First-principles data

Compound & System & Theory & Remark & Log10 of an upper bound on the total one-step unimolecular decomposition rate in s⁻¹ (100 °C) & Log10 of an upper bound on the total one-step unimolecular decomposition rate in s⁻¹ (200 °C) & Log10 of an upper bound on the total one-step unimolecular decomposition rate in s⁻¹ (300 °C) & Log10 of an upper bound on the total one-step unimolecular decomposition rate in s⁻¹ (400 °C) \\
\hline
gaseous HfI3 & 10 Pa in 100 Pa of N2 & unimolecular rate theory on PBE0-D3(BJ) & the same calculation in ωB97M-V missed its lab check on main-group rates & -35.4 & -25.3 & -18.8 & -14.2 \\
gaseous HfCpCl3 & 10 Pa in 100 Pa of N2 & unimolecular rate theory on ωB97M-V//PBE0-D3(BJ) & this method missed its lab check on main-group rates & -41.6 & -28.7 & -20.4 & -14.6 \\